Calculated properties

At the HSE06 on r2SCAN geometries level, a Ga atom (neighbours O at 1.82, 1.84, 1.85 and 1.85 Å; nearest metal In at 3.03 Å; 4.74 Å from the defect) at an O vacancy with one H 2.3 Å away (charge 0; as H on metal; the missing O was bonded to 1 Ga and 2 Zn; the metals nearest to the vacant site are Ga at 1.6 Å, Zn at 2.0 Å, Zn at 2.7 Å, Ga at 3.0 Å and Ga at 3.7 Å) in low-density non-crystalline InGaZnO₄ (mass density 5.53 g/cm³) (remark: a learned potential made the glass; the structure isn't a minimum in HSE06; it may ionize in a larger cell; this form is never the stable one in HSE06) shows a net s spin on the atom (in its PAW sphere) of 0.002 electrons, a net p spin on the atom (in its PAW sphere) of 0.002 electrons and a net d spin on the atom (in its PAW sphere) of 0.001 electrons.